an Ga atom occupying an Ta site in amorphous Ta39Al14N47 (mean value over the sites sampled) was studied in PBEsol on r²SCAN geometries (remark: not checked against measurements; a learned potential made the glass; some hops don't start from their lowest state; sites were chosen for an easy hop of the host's atom), where its binding energy to a neighboring Ta vacancy (positive = attractive) equals -0.02 eV, its E_m into a neighbouring V_Ta equals 0.15 eV and its activation energy of the vacancy hop relative to that of Ta itself (difference in barriers minus vacancy binding) equals -1.58 eV.

Pd on Ta's site in amorphous Ni50Ta50 (mean over sites) was studied in RPBE on r²SCAN geometries (remark: not checked against measurements; a learned potential made the glass; only 2 sites gave a value; sites were chosen for an easy hop of the host's atom), where its binding energy to a neighboring Ta vacancy (positive = attractive) equals -0.15 eV and its E_m into a neighbouring V_Ta equals 0.36 eV.